Simulation summary

| crystal | symmetry | functional | r2SCAN+U Reuss bulk modulus B_R at 300 K [GPa] |
|---|---|---|---|
| orthorhombic Pt2TiO6 | Pnma, orthorhombic | r2SCAN+U, Reuss's bound at 300 K | 103.3 |